Calculated properties

When Li2TaAsO6 [R-3, #148] (same cell size and shape as Li2TaNbO6) is calculated with GGA-PBE, the mean distance to the nearest neighbour is 1.959 Å and the mean distance from the As site to its 6 nearest neighbours is 1.899 Å.